DFT results

Formula & System & Method & Remark & Result \\
\hline
gaseous SnH & name: tin monohydride & ωB97M-V//ωB97X-D3(BJ) & - & Sn 5p share of the extra electron's orbital in the relaxed anion 100 %; root-mean-square radius of the extra electron's orbital in the relaxed anion 2.2 Å \\
gaseous SnCl2(PMe3) & name: dichloro(trimethylphosphine)tin & ωB97M-V//ωB97X-D3(BJ) & - & Sn 5p share of the extra electron's orbital in the relaxed anion 84 %; Cl 3p share of the extra electron's orbital in the relaxed anion 8 %; root-mean-square radius of the extra electron's orbital in the relaxed anion 2.1 Å \\
gaseous SnH(NMe2)2 & name: bis(dimethylamido)hydridotin & ωB97M-V//ωB97X-D3(BJ) & - & Sn 5p share of the extra electron's orbital in the relaxed anion 35 %; N 2p share of the extra electron's orbital in the relaxed anion 33 %; Sn 5s share of the extra electron's orbital in the relaxed anion 15 %; H 1s share of the extra electron's orbital in the relaxed anion 13 %; root-mean-square radius of the extra electron's orbital in the relaxed anion 2.2 Å \\
gaseous SnH(NH2)3 & name: triamidohydridotin & ωB97M-V//ωB97X-D3(BJ) & the ion is at best metastable & Sn 5p share of the extra electron's orbital in the relaxed anion 34 %; N 2p share of the extra electron's orbital in the relaxed anion 21 %; Sn 5s share of the extra electron's orbital in the relaxed anion 19 %; H 1s share of the extra electron's orbital in the relaxed anion 18 %; share of the extra electron's orbital in the relaxed anion that lies outside the free atoms' occupied shells 6 %; root-mean-square radius of the extra electron's orbital in the relaxed anion 2.2 Å \\
gaseous SnH3Br & name: bromotrihydridotin & ωB97M-V//ωB97X-D3(BJ) & - & Sn 5p share of the extra electron's orbital in the relaxed anion 44 %; Br 4p share of the extra electron's orbital in the relaxed anion 22 %; Sn 5s share of the extra electron's orbital in the relaxed anion 17 %; H 1s share of the extra electron's orbital in the relaxed anion 13 %; root-mean-square radius of the extra electron's orbital in the relaxed anion 2.3 Å \\
gaseous SnMe(OMe)2 & name: dimethoxo(methyl)tin & ωB97M-V//ωB97X-D3(BJ) & - & Sn 5p share of the extra electron's orbital in the relaxed anion 39 %; Sn 5s share of the extra electron's orbital in the relaxed anion 24 %; C 2p share of the extra electron's orbital in the relaxed anion 17 %; O 2p share of the extra electron's orbital in the relaxed anion 12 %; root-mean-square radius of the extra electron's orbital in the relaxed anion 2.0 Å \\
gaseous SnMe & name: methyltin & ωB97M-V//ωB97X-D3(BJ) & - & Sn 5p share of the extra electron's orbital in the relaxed anion 98 %; root-mean-square radius of the extra electron's orbital in the relaxed anion 2.2 Å \\
gaseous SnCl(NH2) & name: amidochlorotin & ωB97M-V//ωB97X-D3(BJ) & - & Sn 5p share of the extra electron's orbital in the relaxed anion 93 %; Cl 3p share of the extra electron's orbital in the relaxed anion 5 %; root-mean-square radius of the extra electron's orbital in the relaxed anion 2.1 Å \\
gaseous SnMe2(NH2)2 & name: diamidodimethyltin & ωB97M-V//ωB97X-D3(BJ) & the ion is at best metastable & Sn 5p share of the extra electron's orbital in the relaxed anion 33 %; N 2p share of the extra electron's orbital in the relaxed anion 29 %; Sn 5s share of the extra electron's orbital in the relaxed anion 18 %; H 1s share of the extra electron's orbital in the relaxed anion 5 %; share of the extra electron's orbital in the relaxed anion that lies outside the free atoms' occupied shells 11 %; root-mean-square radius of the extra electron's orbital in the relaxed anion 2.5 Å \\
gaseous Sn(iPr) & name: isopropyltin & ωB97M-V//ωB97X-D3(BJ) & - & Sn 5p share of the extra electron's orbital in the relaxed anion 98 %; root-mean-square radius of the extra electron's orbital in the relaxed anion 2.2 Å \\